Simulation summary

Calculations on Zn2TeSe (space group Cm) (+2.4% biaxial strain in the (001) plane, other dimensions held) with GGA-PBEsol yield an avg. in-plane stress (+ = tension) of 1.701 GPa.
With r²SCAN+SOC, we obtain for Sn₃Si₄C₃ (space group R3m) ((0001)-plane biaxial strain: +3%, cell clamped out of plane) an avg. in-plane stress (+ = tension) of 5.559 GPa.
Calculations on Cu3Sn (space group P63/mmc) (-2% biaxial strain in the (0001) plane) with HSE06 hybrid DFT yield an avg. in-plane stress (+ = tension) of -3.786 GPa.
With HSE06 hybrid DFT, we obtain for Ag₃As₁₁ (space group Cm) (-1% equibiaxial strain in (001)) (remark: doubtful: a label or description may not fit the structure that was computed) an avg. in-plane stress (+ = tension) of -0.692 GPa.